DFT results

When substitutional Cl on the O site in monoclinic zirconium oxide (space group P21/c) (charge 0, spin 1/2, on the O site with 3 Zr at a mean 2.09 Å, about C1 symmetry, nucleus: Zr with 6 O at 2.10 to 2.27 Å and 1 Cl at 2.44 Å, with the most spin) is calculated with r²SCAN on HSE06 geometries (remark: hardly checked against measurements for such a metal; the orbital term is left out, and may be large; the isotropic part lacks core polarization; in a test radical the isotropic part was over 25% off the all-electron value), the axial ⁹¹Zr hyperfine coupling b (A∥ = a + 2b) is -8.32 MHz.

When substitutional Cu on the Hf site in ordered Hf0.5Zr0.5O2 (space group Pc) (polar orthorhombic phase, Hf and Zr in alternate (001) planes, charge -2, spin 1/2, about C1 symmetry, nucleus: Zr with 7 O at 2.02 to 2.37 Å, 3.62 Å from the atom with the most spin) is calculated with PBEsol on HSE06 geometries (remark: hardly checked against measurements for such a metal; the isotropic part lacks core polarization), the axial ⁹¹Zr hyperfine coupling b (A∥ = a + 2b) is -0.46 MHz.